GaN(0001) surface precovered with 3/4 ML OH and 1/4 ML H2O atop Ga, with 3.8 HCl per nm² then adsorbed, 1.05 nm² cell by r2SCAN+rVV10 (remark: a rebuilt layer, which a real surface needn't reach; the polar slab has an unscreened field; the starting surface has a lower form) → mean Bader charge before the modification (lifted surface N bonded to 2 H of the added atoms) -1.66 e, mean Bader charge after the modification (lifted surface N bonded to 2 H of the added atoms) -1.16 e, mean length of the intact back bonds to Ga before the modification (lifted surface N bonded to 2 H of the added atoms) 1.945 Å, mean length of the intact back bonds to Ga after the modification (lifted surface N bonded to 2 H of the added atoms) 2.028 Å
β-Si3N4(0001) bearing 6.0 OH and 6.0 NH per nm², following the adsorption of 5.3 HCl per nm², 1.50 nm² cell by r2SCAN+rVV10 (remark: a rebuilt layer, which a real surface needn't reach; the starting surface has a lower form) → mean Bader charge before the modification (surface N bonded to 1 H of the added atoms) -2.27 e, mean Bader charge after the modification (surface N bonded to 1 H of the added atoms) -1.97 e, mean length of the intact back bonds to Si before the modification (surface N bonded to 1 H of the added atoms) 1.717 Å, mean length of the intact back bonds to Si after the modification (surface N bonded to 1 H of the added atoms) 1.786 Å
Ge(111):H, one H on each top Ge atom, after substituting Cl for 7.2 H per nm², 1.25 nm² cell by r2SCAN+rVV10 → mean Bader charge before the modification (surface Ge bonded to 1 Cl of the added atoms) 0.31 e, mean Bader charge after the modification (surface Ge bonded to 1 Cl of the added atoms) 0.52 e, mean length of the intact back bonds to Ge before the modification (surface Ge bonded to 1 Cl of the added atoms) 2.438 Å, mean length of the intact back bonds to Ge after the modification (surface Ge bonded to 1 Cl of the added atoms) 2.435 Å
initially bare anatase TiO2(001), after adsorbing 10.9 HBr per nm², 1.28 nm² cell by r2SCAN+rVV10 (remark: a lower structure may exist; a rebuilt layer, which a real surface needn't reach; the starting surface has a lower form) → mean Bader charge before the modification (surface O bonded to 1 H of the added atoms) -1.16 e, mean Bader charge after the modification (surface O bonded to 1 H of the added atoms) -1.23 e, mean length of the intact back bonds to Ti before the modification (surface O bonded to 1 H of the added atoms) 1.956 Å, mean length of the intact back bonds to Ti after the modification (surface O bonded to 1 H of the added atoms) 1.995 Å
rearranged bare monoclinic ZrO2(001) after adsorption of 16.8 HF/nm², 1.07 nm² cell by r2SCAN+rVV10 (remark: a rebuilt layer, which a real surface needn't reach) → mean Bader charge before the modification (lifted surface O bonded to 2 H of the added atoms) -1.26 e, mean Bader charge after the modification (lifted surface O bonded to 2 H of the added atoms) -1.23 e, mean length of the intact back bonds to Zr before the modification (lifted surface O bonded to 2 H of the added atoms) 1.992 Å, mean length of the intact back bonds to Zr after the modification (lifted surface O bonded to 2 H of the added atoms) 2.247 Å
(11-20) face of 4H-SiC, initially bare, after uptake of 14.9 S per square nanometre, 1.07 nm² cell by r2SCAN+rVV10 (remark: a rebuilt layer, which a real surface needn't reach) → mean Bader charge before the modification (lifted surface Si bonded to 4 S of the added atoms) 2.76 e, mean Bader charge after the modification (lifted surface Si bonded to 4 S of the added atoms) 2.65 e
TiO2-ended tetragonal SrTiO3(001) after HF adsorption at 14.9 per nm² on the bare surface, 1.21 nm² cell by r2SCAN+rVV10 (remark: a rebuilt layer, which a real surface needn't reach) → mean Bader charge before the modification (surface O bonded to 1 H of the added atoms) -1.25 e, mean Bader charge after the modification (surface O bonded to 1 H of the added atoms) -1.27 e, mean length of the intact back bonds to Sr, Ti before the modification (surface O bonded to 1 H of the added atoms) 2.309 Å, mean length of the intact back bonds to Sr, Ti after the modification (surface O bonded to 1 H of the added atoms) 2.539 Å